Relaxed structures from a DFT study of the reaction OH* + MeOH → OMe* + H2O (surface group's replacement) on hydroxylated rutile SnO2(110), with 4.7 terminal OH and 4.7 bridging OH per nm²

They can include metastable forms and reference structures, such as a clean host or a free molecule. Learned potentials proposed many of the starting structures, and made any amorphous part.

A slab (CH28O109Sn48), relaxed in r2SCAN+rVV10 with the first 90 atoms held:
186
Lattice="11.7086 0 0 4.0184 10.9974 0 0 0 30" pbc="T T F"
H 0.828 0.143 6.003
H 3.453 1.976 6.006
H 6.062 3.806 6
H 8.692 5.643 6.003
H 11.317 7.475 6.007
H 13.927 9.304 6.001
O 2.922 1.295 6.444
O 5.537 3.125 6.444
O 8.164 4.962 6.444
O 10.786 6.794 6.445
O 13.402 8.622 6.445
O 4.319 10.459 6.444
H 6.565 1.755 6.693
H 9.187 3.588 6.692
H 11.807 5.422 6.694
H 2.718 7.256 6.695
H 5.341 9.089 6.694
H 7.963 10.921 6.693
O 7.095 1.01 7.107
O 9.716 2.843 7.107
O 12.337 4.676 7.109
O 3.249 6.51 7.108
O 5.871 8.343 7.108
O 8.492 10.176 7.108
O 9.669 0.12 8.24
O 12.29 1.953 8.241
O 3.202 3.786 8.242
O 5.824 5.619 8.24
O 8.445 7.452 8.241
O 11.066 9.284 8.242
Sn 2.659 1.777 8.392
Sn 5.279 3.61 8.392
Sn 7.901 5.443 8.391
Sn 10.522 7.275 8.392
Sn 13.143 9.109 8.392
Sn 4.056 10.942 8.392
Sn 8.5 1.793 8.464
Sn 11.122 3.626 8.466
Sn 2.034 5.459 8.466
Sn 4.655 7.292 8.465
Sn 7.277 9.125 8.466
Sn 9.898 10.958 8.466
O 4.719 1.633 8.638
O 7.339 3.466 8.635
O 9.961 5.299 8.638
O 12.582 7.132 8.639
O 3.494 8.965 8.635
O 6.116 10.798 8.637
O 7.262 0.776 9.745
O 9.883 2.609 9.745
O 12.504 4.442 9.746
O 3.417 6.274 9.745
O 6.038 8.107 9.745
O 8.659 9.94 9.746
O 11.658 0.071 10.449
O 2.571 1.904 10.45
O 5.192 3.738 10.449
O 7.813 5.571 10.449
O 10.434 7.403 10.45
O 13.055 9.236 10.45
Sn 1.314 0.911 11.747
O 5.114 1.058 11.712
Sn 3.936 2.744 11.747
O 7.735 2.891 11.712
Sn 6.556 4.577 11.747
O 10.356 4.724 11.713
Sn 9.178 6.41 11.747
O 12.977 6.557 11.713
Sn 11.799 8.243 11.747
O 3.89 8.39 11.713
Sn 14.42 10.076 11.748
O 6.511 10.223 11.714
Sn 7.173 0.905 11.802
Sn 9.794 2.737 11.802
Sn 12.415 4.57 11.802
Sn 3.328 6.403 11.802
Sn 5.949 8.236 11.802
Sn 8.57 10.069 11.803
O 9.226 0.759 11.857
O 11.847 2.592 11.857
O 2.76 4.425 11.857
O 5.381 6.258 11.858
O 8.002 8.091 11.858
O 10.623 9.924 11.857
O 2.657 1.782 13.054
O 5.278 3.615 13.054
O 7.899 5.448 13.054
O 10.52 7.281 13.055
O 13.141 9.114 13.055
O 4.054 10.947 13.054
O 7.12 0.973 13.848
O 9.744 2.81 13.847
O 12.363 4.642 13.847
O 3.278 6.476 13.847
O 5.9 8.309 13.849
O 8.521 10.141 13.851
O 9.645 0.165 15.046
O 12.263 1.998 15.041
O 3.173 3.83 15.043
O 5.797 5.666 15.043
O 8.418 7.496 15.042
O 11.037 9.329 15.048
Sn 11.697 0.02 15.102
Sn 8.466 1.846 15.149
Sn 2.607 1.852 15.101
Sn 5.227 3.686 15.098
Sn 7.85 5.519 15.1
Sn 13.707 5.511 15.149
Sn 10.47 7.351 15.1
Sn 13.091 9.185 15.098
Sn 5.841 0.013 15.166
O 4.665 1.699 15.185
O 7.288 3.533 15.19
Sn 11.087 3.679 15.155
O 9.908 5.364 15.19
O 12.529 7.198 15.191
Sn 4.622 7.347 15.154
O 3.443 9.031 15.19
Sn 7.244 9.178 15.156
O 6.064 10.863 15.195
O 7.221 0.847 16.447
O 9.834 2.681 16.45
O 3.362 6.35 16.444
O 12.452 4.519 16.453
O 5.988 8.188 16.458
O 8.598 10.01 16.466
O 5.136 3.819 17.148
O 11.618 0.146 17.164
O 2.513 1.973 17.158
O 7.761 5.655 17.157
O 10.378 7.475 17.158
O 13.006 9.307 17.153
O 5.067 1.129 18.198
O 7.689 2.957 18.252
O 10.304 4.787 18.266
O 12.928 6.621 18.273
O 3.835 8.452 18.253
O 6.457 10.274 18.336
Sn 3.906 2.791 18.43
Sn 6.523 4.623 18.427
Sn 9.143 6.461 18.44
Sn 11.765 8.293 18.432
Sn 14.384 10.128 18.428
Sn 1.286 0.963 18.453
Sn 7.118 0.981 18.501
Sn 9.744 2.809 18.506
Sn 12.365 4.642 18.511
Sn 3.277 6.471 18.494
Sn 5.896 8.299 18.516
Sn 8.526 10.153 18.534
O 5.352 6.292 18.639
O 10.605 9.964 18.641
O 9.198 0.803 18.661
O 11.821 2.634 18.669
O 2.733 4.468 18.659
O 7.971 8.137 18.708
O 2.701 1.744 19.794
O 5.313 3.573 19.784
O 7.928 5.402 19.793
O 10.554 7.241 19.796
O 13.17 9.079 19.791
O 4.067 10.914 19.803
H 3.259 1.007 20.209
H 5.85 2.818 20.188
H 8.458 4.65 20.2
H 11.087 6.491 20.204
H 13.698 8.339 20.207
H 4.569 10.173 20.236
O 6.816 1.454 20.441
O 8.388 10.776 20.437
O 9.479 3.296 20.455
O 12.1 5.126 20.458
O 3.057 6.97 20.45
O 5.499 8.634 20.486
H 6.177 0.813 20.799
H 4.811 7.999 20.758
H 8.966 2.611 20.907
H 11.568 4.446 20.896
H 2.576 6.281 20.929
H 8.124 10.091 21.11
H 8.228 7.127 21.665
H 6.731 8.769 21.693
O 7.531 9.02 22.202
C 8.289 7.847 22.484
H 9.329 8.142 22.614
H 7.938 7.373 23.404

A slab (CH28O109Sn48), relaxed in r2SCAN+rVV10 with the first 90 atoms held:
186
Lattice="11.7086 0 0 4.0184 10.9974 0 0 0 30" pbc="T T F"
H 0.828 0.143 6.003
H 3.453 1.976 6.006
H 6.062 3.806 6
H 8.692 5.643 6.003
H 11.317 7.475 6.007
H 13.927 9.304 6.001
O 2.922 1.295 6.444
O 5.537 3.125 6.444
O 8.164 4.962 6.444
O 10.786 6.794 6.445
O 13.402 8.622 6.445
O 4.319 10.459 6.444
H 6.565 1.755 6.693
H 9.187 3.588 6.692
H 11.807 5.422 6.694
H 2.718 7.256 6.695
H 5.341 9.089 6.694
H 7.963 10.921 6.693
O 7.095 1.01 7.107
O 9.716 2.843 7.107
O 12.337 4.676 7.109
O 3.249 6.51 7.108
O 5.871 8.343 7.108
O 8.492 10.176 7.108
O 9.669 0.12 8.24
O 12.29 1.953 8.241
O 3.202 3.786 8.242
O 5.824 5.619 8.24
O 8.445 7.452 8.241
O 11.066 9.284 8.242
Sn 2.659 1.777 8.392
Sn 5.279 3.61 8.392
Sn 7.901 5.443 8.391
Sn 10.522 7.275 8.392
Sn 13.143 9.109 8.392
Sn 4.056 10.942 8.392
Sn 8.5 1.793 8.464
Sn 11.122 3.626 8.466
Sn 2.034 5.459 8.466
Sn 4.655 7.292 8.465
Sn 7.277 9.125 8.466
Sn 9.898 10.958 8.466
O 4.719 1.633 8.638
O 7.339 3.466 8.635
O 9.961 5.299 8.638
O 12.582 7.132 8.639
O 3.494 8.965 8.635
O 6.116 10.798 8.637
O 7.262 0.776 9.745
O 9.883 2.609 9.745
O 12.504 4.442 9.746
O 3.417 6.274 9.745
O 6.038 8.107 9.745
O 8.659 9.94 9.746
O 11.658 0.071 10.449
O 2.571 1.904 10.45
O 5.192 3.738 10.449
O 7.813 5.571 10.449
O 10.434 7.403 10.45
O 13.055 9.236 10.45
Sn 1.314 0.911 11.747
O 5.114 1.058 11.712
Sn 3.936 2.744 11.747
O 7.735 2.891 11.712
Sn 6.556 4.577 11.747
O 10.356 4.724 11.713
Sn 9.178 6.41 11.747
O 12.977 6.557 11.713
Sn 11.799 8.243 11.747
O 3.89 8.39 11.713
Sn 14.42 10.076 11.748
O 6.511 10.223 11.714
Sn 7.173 0.905 11.802
Sn 9.794 2.737 11.802
Sn 12.415 4.57 11.802
Sn 3.328 6.403 11.802
Sn 5.949 8.236 11.802
Sn 8.57 10.069 11.803
O 9.226 0.759 11.857
O 11.847 2.592 11.857
O 2.76 4.425 11.857
O 5.381 6.258 11.858
O 8.002 8.091 11.858
O 10.623 9.924 11.857
O 2.657 1.782 13.054
O 5.278 3.615 13.054
O 7.899 5.448 13.054
O 10.52 7.281 13.055
O 13.141 9.114 13.055
O 4.054 10.947 13.054
O 7.122 0.973 13.848
O 9.745 2.809 13.847
O 12.363 4.641 13.848
O 3.277 6.475 13.846
O 5.9 8.309 13.848
O 8.522 10.141 13.85
O 9.645 0.165 15.047
O 12.263 1.997 15.044
O 3.174 3.83 15.045
O 5.797 5.666 15.044
O 8.418 7.496 15.042
O 11.037 9.328 15.048
Sn 11.697 0.02 15.102
Sn 2.607 1.851 15.101
Sn 5.228 3.686 15.098
Sn 7.85 5.519 15.101
Sn 10.47 7.35 15.101
Sn 13.091 9.185 15.098
Sn 5.842 0.013 15.164
O 4.665 1.699 15.185
Sn 8.467 1.846 15.151
O 7.288 3.533 15.19
Sn 11.087 3.678 15.157
O 9.909 5.363 15.189
Sn 13.706 5.511 15.15
O 12.529 7.197 15.19
Sn 4.622 7.346 15.152
O 3.443 9.031 15.189
Sn 7.244 9.177 15.154
O 6.064 10.862 15.195
O 7.219 0.848 16.447
O 3.362 6.35 16.444
O 9.834 2.681 16.452
O 12.452 4.518 16.455
O 5.987 8.189 16.454
O 8.598 10.012 16.463
O 5.138 3.817 17.15
O 11.618 0.144 17.163
O 2.515 1.972 17.159
O 7.764 5.652 17.158
O 10.379 7.472 17.158
O 13.007 9.305 17.152
O 5.066 1.127 18.207
O 7.689 2.955 18.256
O 10.305 4.786 18.27
O 12.93 6.619 18.274
O 3.836 8.452 18.254
O 6.458 10.274 18.333
Sn 3.907 2.79 18.431
Sn 6.525 4.623 18.43
Sn 9.143 6.461 18.446
Sn 11.765 8.291 18.432
Sn 14.384 10.126 18.427
Sn 1.285 0.961 18.45
Sn 7.12 0.979 18.502
Sn 9.744 2.809 18.51
Sn 12.365 4.641 18.513
Sn 3.278 6.47 18.494
Sn 5.897 8.297 18.509
Sn 8.528 10.149 18.529
O 5.352 6.292 18.636
O 10.607 9.964 18.636
O 9.199 0.801 18.66
O 11.822 2.631 18.668
O 2.735 4.466 18.66
O 7.97 8.137 18.695
O 2.7 1.74 19.797
O 5.313 3.571 19.787
O 7.922 5.41 19.795
O 10.553 7.245 19.794
O 13.171 9.078 19.791
O 4.07 10.91 19.804
H 3.251 1.002 20.211
H 5.849 2.817 20.19
H 8.449 4.669 20.216
H 11.082 6.502 20.212
H 13.699 8.338 20.206
H 4.575 10.164 20.227
O 6.819 1.448 20.443
O 8.385 10.745 20.443
O 9.484 3.287 20.459
O 12.107 5.119 20.462
O 3.06 6.967 20.451
O 5.508 8.634 20.482
H 6.188 0.799 20.802
H 4.826 7.993 20.754
H 8.967 2.602 20.906
H 11.567 4.443 20.895
H 2.574 6.279 20.926
H 8.159 10.025 21.089
H 6.82 8.637 21.608
O 7.585 8.884 22.172
H 6.485 10.465 22.989
C 7.066 9.588 23.295
H 6.433 8.941 23.909
H 7.911 9.921 23.896

A slab (CH28O109Sn48), relaxed in r2SCAN+rVV10 with the first 90 atoms held:
186
Lattice="11.7086 0 0 4.0184 10.9974 0 0 0 30" pbc="T T F"
H 0.828 0.143 6.003
H 3.453 1.976 6.006
H 6.062 3.806 6
H 8.692 5.643 6.003
H 11.317 7.475 6.007
H 13.927 9.304 6.001
O 2.922 1.295 6.444
O 5.537 3.125 6.444
O 8.164 4.962 6.444
O 10.786 6.794 6.445
O 13.402 8.622 6.445
O 4.319 10.459 6.444
H 6.565 1.755 6.693
H 9.187 3.588 6.692
H 11.807 5.422 6.694
H 2.718 7.256 6.695
H 5.341 9.089 6.694
H 7.963 10.921 6.693
O 7.095 1.01 7.107
O 9.716 2.843 7.107
O 12.337 4.676 7.109
O 3.249 6.51 7.108
O 5.871 8.343 7.108
O 8.492 10.176 7.108
O 9.669 0.12 8.24
O 12.29 1.953 8.241
O 3.202 3.786 8.242
O 5.824 5.619 8.24
O 8.445 7.452 8.241
O 11.066 9.284 8.242
Sn 2.659 1.777 8.392
Sn 5.279 3.61 8.392
Sn 7.901 5.443 8.391
Sn 10.522 7.275 8.392
Sn 13.143 9.109 8.392
Sn 4.056 10.942 8.392
Sn 8.5 1.793 8.464
Sn 11.122 3.626 8.466
Sn 2.034 5.459 8.466
Sn 4.655 7.292 8.465
Sn 7.277 9.125 8.466
Sn 9.898 10.958 8.466
O 4.719 1.633 8.638
O 7.339 3.466 8.635
O 9.961 5.299 8.638
O 12.582 7.132 8.639
O 3.494 8.965 8.635
O 6.116 10.798 8.637
O 7.262 0.776 9.745
O 9.883 2.609 9.745
O 12.504 4.442 9.746
O 3.417 6.274 9.745
O 6.038 8.107 9.745
O 8.659 9.94 9.746
O 11.658 0.071 10.449
O 2.571 1.904 10.45
O 5.192 3.738 10.449
O 7.813 5.571 10.449
O 10.434 7.403 10.45
O 13.055 9.236 10.45
Sn 1.314 0.911 11.747
O 5.114 1.058 11.712
Sn 3.936 2.744 11.747
O 7.735 2.891 11.712
Sn 6.556 4.577 11.747
O 10.356 4.724 11.713
Sn 9.178 6.41 11.747
O 12.977 6.557 11.713
Sn 11.799 8.243 11.747
O 3.89 8.39 11.713
Sn 14.42 10.076 11.748
O 6.511 10.223 11.714
Sn 7.173 0.905 11.802
Sn 9.794 2.737 11.802
Sn 12.415 4.57 11.802
Sn 3.328 6.403 11.802
Sn 5.949 8.236 11.802
Sn 8.57 10.069 11.803
O 9.226 0.759 11.857
O 11.847 2.592 11.857
O 2.76 4.425 11.857
O 5.381 6.258 11.858
O 8.002 8.091 11.858
O 10.623 9.924 11.857
O 2.657 1.782 13.054
O 5.278 3.615 13.054
O 7.899 5.448 13.054
O 10.52 7.281 13.055
O 13.141 9.114 13.055
O 4.054 10.947 13.054
O 7.121 0.974 13.848
O 9.744 2.81 13.847
O 12.363 4.641 13.848
O 3.277 6.476 13.846
O 5.899 8.31 13.848
O 8.521 10.142 13.85
O 9.645 0.165 15.046
O 12.263 1.998 15.044
O 3.173 3.83 15.044
O 5.797 5.666 15.044
O 8.417 7.496 15.042
O 11.036 9.329 15.048
Sn 11.696 0.02 15.101
Sn 2.607 1.852 15.101
Sn 5.228 3.686 15.098
Sn 7.85 5.519 15.102
Sn 10.469 7.351 15.102
Sn 13.091 9.185 15.098
Sn 5.842 0.013 15.164
O 4.665 1.699 15.184
Sn 8.467 1.846 15.15
O 7.288 3.533 15.19
Sn 11.087 3.679 15.156
O 9.908 5.364 15.188
Sn 13.706 5.511 15.151
O 12.528 7.197 15.19
Sn 4.621 7.346 15.151
O 3.443 9.031 15.188
Sn 7.244 9.178 15.154
O 6.064 10.863 15.194
O 7.219 0.849 16.446
O 3.362 6.351 16.444
O 9.834 2.682 16.452
O 12.451 4.519 16.455
O 5.986 8.189 16.452
O 8.597 10.013 16.462
O 5.138 3.817 17.15
O 11.618 0.143 17.163
O 2.515 1.973 17.159
O 7.765 5.653 17.159
O 10.378 7.472 17.159
O 13.008 9.305 17.152
O 5.065 1.128 18.207
O 7.688 2.955 18.257
O 10.303 4.787 18.273
O 12.93 6.619 18.274
O 3.835 8.452 18.255
O 6.457 10.275 18.331
Sn 3.906 2.79 18.431
Sn 6.524 4.623 18.429
Sn 11.765 8.291 18.431
Sn 14.384 10.126 18.428
Sn 1.285 0.962 18.45
Sn 7.12 0.979 18.501
Sn 9.744 2.81 18.509
Sn 12.364 4.642 18.514
Sn 3.278 6.47 18.494
Sn 9.141 6.464 18.451
Sn 5.896 8.298 18.507
Sn 8.528 10.15 18.528
O 5.351 6.292 18.635
O 10.607 9.965 18.634
O 9.199 0.802 18.662
O 11.822 2.632 18.668
O 2.734 4.465 18.661
O 7.969 8.139 18.691
O 2.699 1.739 19.798
O 5.313 3.571 19.787
O 7.92 5.408 19.796
O 10.556 7.246 19.795
O 13.171 9.078 19.791
O 4.071 10.909 19.804
H 3.245 1 20.215
H 5.849 2.816 20.189
H 8.449 4.665 20.215
H 11.084 6.502 20.213
H 13.699 8.338 20.206
H 4.578 10.167 20.229
O 6.816 1.448 20.443
O 8.383 10.74 20.443
O 9.483 3.288 20.46
O 12.106 5.12 20.463
O 3.058 6.966 20.452
O 5.517 8.63 20.484
H 6.183 0.799 20.799
H 4.832 7.992 20.754
H 8.964 2.604 20.906
H 11.565 4.444 20.895
H 2.569 6.278 20.924
H 8.188 9.996 21.071
H 6.905 8.514 21.516
O 7.743 8.673 22.004
C 7.42 8.982 23.353
H 6.698 9.803 23.421
H 7.013 8.109 23.871
H 8.34 9.284 23.852

A slab (CH26O108Sn48), relaxed in r2SCAN+rVV10 with the first 90 atoms held:
183
Lattice="11.7086 0 0 4.0184 10.9974 0 0 0 30" pbc="T T F"
H 0.828 0.143 6.003
H 3.453 1.976 6.006
H 6.062 3.806 6
H 8.692 5.643 6.003
H 11.317 7.475 6.007
H 13.927 9.304 6.001
O 2.922 1.295 6.444
O 5.537 3.125 6.444
O 8.164 4.962 6.444
O 10.786 6.794 6.445
O 13.402 8.622 6.445
O 4.319 10.459 6.444
H 6.565 1.755 6.693
H 9.187 3.588 6.692
H 11.807 5.422 6.694
H 2.718 7.256 6.695
H 5.341 9.089 6.694
H 7.963 10.921 6.693
O 7.095 1.01 7.107
O 9.716 2.843 7.107
O 12.337 4.676 7.109
O 3.249 6.51 7.108
O 5.871 8.343 7.108
O 8.492 10.176 7.108
O 9.669 0.12 8.24
O 12.29 1.953 8.241
O 3.202 3.786 8.242
O 5.824 5.619 8.24
O 8.445 7.452 8.241
O 11.066 9.284 8.242
Sn 2.659 1.777 8.392
Sn 5.279 3.61 8.392
Sn 7.901 5.443 8.391
Sn 10.522 7.275 8.392
Sn 13.143 9.109 8.392
Sn 4.056 10.942 8.392
Sn 8.5 1.793 8.464
Sn 11.122 3.626 8.466
Sn 2.034 5.459 8.466
Sn 4.655 7.292 8.465
Sn 7.277 9.125 8.466
Sn 9.898 10.958 8.466
O 4.719 1.633 8.638
O 7.339 3.466 8.635
O 9.961 5.299 8.638
O 12.582 7.132 8.639
O 3.494 8.965 8.635
O 6.116 10.798 8.637
O 7.262 0.776 9.745
O 9.883 2.609 9.745
O 12.504 4.442 9.746
O 3.417 6.274 9.745
O 6.038 8.107 9.745
O 8.659 9.94 9.746
O 11.658 0.071 10.449
O 2.571 1.904 10.45
O 5.192 3.738 10.449
O 7.813 5.571 10.449
O 10.434 7.403 10.45
O 13.055 9.236 10.45
Sn 1.314 0.911 11.747
O 5.114 1.058 11.712
Sn 3.936 2.744 11.747
O 7.735 2.891 11.712
Sn 6.556 4.577 11.747
O 10.356 4.724 11.713
Sn 9.178 6.41 11.747
O 12.977 6.557 11.713
Sn 11.799 8.243 11.747
O 3.89 8.39 11.713
Sn 14.42 10.076 11.748
O 6.511 10.223 11.714
Sn 7.173 0.905 11.802
Sn 9.794 2.737 11.802
Sn 12.415 4.57 11.802
Sn 3.328 6.403 11.802
Sn 5.949 8.236 11.802
Sn 8.57 10.069 11.803
O 9.226 0.759 11.857
O 11.847 2.592 11.857
O 2.76 4.425 11.857
O 5.381 6.258 11.858
O 8.002 8.091 11.858
O 10.623 9.924 11.857
O 2.657 1.782 13.054
O 5.278 3.615 13.054
O 7.899 5.448 13.054
O 10.52 7.281 13.055
O 13.141 9.114 13.055
O 4.054 10.947 13.054
O 7.123 0.977 13.847
O 9.742 2.809 13.847
O 12.366 4.643 13.847
O 3.278 6.475 13.849
O 5.899 8.308 13.849
O 8.519 10.14 13.848
O 9.642 0.165 15.043
O 12.261 1.996 15.044
O 3.176 3.833 15.045
O 5.796 5.663 15.042
O 8.416 7.496 15.045
O 11.04 9.33 15.045
Sn 11.694 0.019 15.103
Sn 2.606 1.854 15.099
Sn 5.229 3.686 15.1
Sn 7.849 5.518 15.1
Sn 10.47 7.352 15.099
Sn 13.093 9.184 15.101
Sn 5.845 0.014 15.152
O 4.666 1.699 15.19
Sn 8.466 1.846 15.155
O 7.287 3.531 15.19
Sn 11.086 3.678 15.15
O 9.908 5.365 15.191
Sn 13.709 5.514 15.158
O 12.53 7.198 15.187
Sn 4.621 7.344 15.154
O 3.443 9.03 15.194
Sn 7.24 9.178 15.157
O 6.062 10.863 15.189
O 12.452 4.511 16.446
O 8.611 10.014 16.449
O 7.212 0.85 16.452
O 9.831 2.683 16.451
O 3.367 6.358 16.459
O 5.983 8.178 16.455
O 11.6 0.142 17.163
O 2.518 1.982 17.152
O 5.141 3.818 17.157
O 7.757 5.644 17.158
O 10.382 7.48 17.152
O 13.012 9.31 17.159
O 12.916 6.616 18.234
O 6.457 10.288 18.228
O 5.066 1.125 18.259
O 7.683 2.954 18.267
O 10.306 4.784 18.264
O 3.849 8.454 18.315
Sn 1.283 0.96 18.432
Sn 3.901 2.795 18.432
Sn 6.521 4.629 18.441
Sn 9.147 6.458 18.429
Sn 11.765 8.293 18.433
Sn 7.122 0.977 18.509
Sn 9.744 2.808 18.509
Sn 12.365 4.641 18.499
Sn 3.271 6.476 18.52
Sn 5.906 8.31 18.514
Sn 8.518 10.144 18.502
Sn 14.386 10.123 18.45
O 2.731 4.464 18.649
O 9.2 0.801 18.667
O 11.821 2.633 18.66
O 5.352 6.304 18.687
O 7.985 8.13 18.652
O 10.594 9.967 18.663
O 2.689 1.741 19.788
O 5.306 3.577 19.796
O 7.934 5.409 19.796
O 10.549 7.241 19.792
O 13.166 9.068 19.796
O 4.089 10.911 19.803
H 3.229 0.99 20.19
H 5.834 2.83 20.209
H 8.467 4.66 20.204
H 11.08 6.497 20.204
H 13.687 8.303 20.204
H 4.615 10.184 20.241
O 8.219 10.616 20.446
O 6.866 1.46 20.459
O 9.483 3.292 20.457
O 12.119 5.127 20.45
O 2.892 6.907 20.455
O 5.778 8.872 20.458
H 2.289 6.236 20.812
H 7.568 9.98 20.788
H 6.355 0.774 20.911
H 8.949 2.613 20.894
H 11.607 4.442 20.903
H 5.005 7.217 21.48
H 6.783 7.353 21.473
C 5.844 7.913 21.519
H 5.808 8.46 22.464

A slab (CH26O108Sn48), relaxed in r2SCAN+rVV10 with the first 90 atoms held:
183
Lattice="11.7086 0 0 4.0184 10.9974 0 0 0 30" pbc="T T F"
H 0.828 0.143 6.003
H 3.453 1.976 6.006
H 6.062 3.806 6
H 8.692 5.643 6.003
H 11.317 7.475 6.007
H 13.927 9.304 6.001
O 2.922 1.295 6.444
O 5.537 3.125 6.444
O 8.164 4.962 6.444
O 10.786 6.794 6.445
O 13.402 8.622 6.445
O 4.319 10.459 6.444
H 6.565 1.755 6.693
H 9.187 3.588 6.692
H 11.807 5.422 6.694
H 2.718 7.256 6.695
H 5.341 9.089 6.694
H 7.963 10.921 6.693
O 7.095 1.01 7.107
O 9.716 2.843 7.107
O 12.337 4.676 7.109
O 3.249 6.51 7.108
O 5.871 8.343 7.108
O 8.492 10.176 7.108
O 9.669 0.12 8.24
O 12.29 1.953 8.241
O 3.202 3.786 8.242
O 5.824 5.619 8.24
O 8.445 7.452 8.241
O 11.066 9.284 8.242
Sn 2.659 1.777 8.392
Sn 5.279 3.61 8.392
Sn 7.901 5.443 8.391
Sn 10.522 7.275 8.392
Sn 13.143 9.109 8.392
Sn 4.056 10.942 8.392
Sn 8.5 1.793 8.464
Sn 11.122 3.626 8.466
Sn 2.034 5.459 8.466
Sn 4.655 7.292 8.465
Sn 7.277 9.125 8.466
Sn 9.898 10.958 8.466
O 4.719 1.633 8.638
O 7.339 3.466 8.635
O 9.961 5.299 8.638
O 12.582 7.132 8.639
O 3.494 8.965 8.635
O 6.116 10.798 8.637
O 7.262 0.776 9.745
O 9.883 2.609 9.745
O 12.504 4.442 9.746
O 3.417 6.274 9.745
O 6.038 8.107 9.745
O 8.659 9.94 9.746
O 11.658 0.071 10.449
O 2.571 1.904 10.45
O 5.192 3.738 10.449
O 7.813 5.571 10.449
O 10.434 7.403 10.45
O 13.055 9.236 10.45
Sn 1.314 0.911 11.747
O 5.114 1.058 11.712
Sn 3.936 2.744 11.747
O 7.735 2.891 11.712
Sn 6.556 4.577 11.747
O 10.356 4.724 11.713
Sn 9.178 6.41 11.747
O 12.977 6.557 11.713
Sn 11.799 8.243 11.747
O 3.89 8.39 11.713
Sn 14.42 10.076 11.748
O 6.511 10.223 11.714
Sn 7.173 0.905 11.802
Sn 9.794 2.737 11.802
Sn 12.415 4.57 11.802
Sn 3.328 6.403 11.802
Sn 5.949 8.236 11.802
Sn 8.57 10.069 11.803
O 9.226 0.759 11.857
O 11.847 2.592 11.857
O 2.76 4.425 11.857
O 5.381 6.258 11.858
O 8.002 8.091 11.858
O 10.623 9.924 11.857
O 2.657 1.782 13.054
O 5.278 3.615 13.054
O 7.899 5.448 13.054
O 10.52 7.281 13.055
O 13.141 9.114 13.055
O 4.054 10.947 13.054
O 7.122 0.978 13.847
O 9.742 2.81 13.847
O 12.366 4.644 13.847
O 3.277 6.476 13.849
O 5.899 8.308 13.849
O 8.519 10.14 13.848
O 9.642 0.165 15.043
O 12.261 1.996 15.045
O 3.176 3.833 15.045
O 5.796 5.663 15.042
O 8.416 7.496 15.045
O 11.04 9.33 15.044
Sn 11.694 0.019 15.103
Sn 2.606 1.854 15.099
Sn 5.229 3.686 15.1
Sn 11.086 3.678 15.15
Sn 7.849 5.518 15.1
Sn 10.47 7.352 15.099
Sn 13.093 9.185 15.101
Sn 5.845 0.014 15.152
O 4.666 1.7 15.19
Sn 8.466 1.846 15.154
O 7.287 3.531 15.19
O 9.908 5.365 15.191
Sn 13.709 5.514 15.159
O 12.53 7.198 15.186
Sn 4.621 7.344 15.155
O 3.443 9.03 15.194
Sn 7.24 9.178 15.158
O 6.062 10.864 15.189
O 12.452 4.51 16.446
O 8.611 10.015 16.449
O 7.212 0.85 16.451
O 9.831 2.684 16.451
O 3.366 6.359 16.46
O 5.983 8.178 16.456
O 11.6 0.143 17.163
O 2.518 1.983 17.151
O 5.141 3.818 17.157
O 7.757 5.643 17.157
O 10.381 7.48 17.152
O 13.011 9.311 17.159
O 12.915 6.616 18.233
O 6.456 10.288 18.227
O 5.066 1.125 18.26
O 7.683 2.954 18.265
O 10.306 4.784 18.264
O 3.849 8.454 18.316
Sn 1.283 0.96 18.431
Sn 3.901 2.795 18.433
Sn 6.521 4.629 18.441
Sn 9.147 6.458 18.429
Sn 11.765 8.293 18.432
Sn 14.386 10.124 18.45
Sn 7.122 0.977 18.509
Sn 9.744 2.808 18.508
Sn 12.365 4.641 18.498
Sn 3.271 6.476 18.521
Sn 5.906 8.311 18.515
Sn 8.517 10.144 18.503
O 2.731 4.464 18.649
O 9.2 0.801 18.666
O 11.821 2.633 18.661
O 5.352 6.305 18.688
O 7.985 8.129 18.651
O 10.594 9.968 18.662
O 2.689 1.741 19.788
O 5.305 3.577 19.796
O 7.936 5.407 19.795
O 10.549 7.241 19.791
O 13.165 9.069 19.796
O 4.089 10.912 19.803
H 3.229 0.989 20.189
H 5.834 2.831 20.209
H 8.468 4.657 20.202
H 11.08 6.497 20.203
H 13.684 8.306 20.204
H 4.616 10.186 20.241
O 12.118 5.131 20.45
O 8.215 10.615 20.445
O 6.868 1.463 20.458
O 9.48 3.292 20.457
O 2.889 6.904 20.456
O 5.786 8.875 20.459
H 2.282 6.235 20.81
H 7.562 9.978 20.783
H 6.363 0.776 20.915
H 8.941 2.614 20.89
H 11.611 4.446 20.907
H 6.724 7.278 21.421
H 4.944 7.287 21.529
C 5.838 7.912 21.518
H 5.904 8.459 22.462
